* lanthanum aluminate (space group I4/mcm), missing oxygen atom: the study of a defect (r2SCAN, against HSE06's band edges) mid-gap defect formation enthalpy ΔHf(V_O) under extreme oxygen-poor growth conditions -1.36 eV
* Cs₅Rb₁₀Cu₁₅SbO₄₀As₉ (space group Cm), missing oxygen atom: the study of a defect (r2SCAN, against HSE06's band edges) mid-gap defect formation enthalpy ΔHf(V_O) under extreme oxygen-poor growth conditions -0.44 eV
* calcium scandate (space group Pnma), missing oxygen atom: the study of a defect (r2SCAN, against HSE06's band edges) mid-gap defect formation enthalpy ΔHf(V_O) under extreme oxygen-poor growth conditions -1.41 eV